Computed values

[DD-r2SCANH with spin-orbit coupling] orthorhombic Ag5PS4Cl2 [Amm2, no. 38]: excess of the smallest direct bandgap over the fundamental bandgap at the DD-r2SCANH level = 0.26 eV